First-principles data

MnCo (Pm-3m) (+1.2% biaxial strain in the (110) plane) was studied in optB88-vdW, where its V/N equals 11.6 Å^3/atom.